DFT results

CuS2 in Pnnm
functional: GGA-PBEsol
intrinsic resistivity at 300 K: 19.1 uOhm cm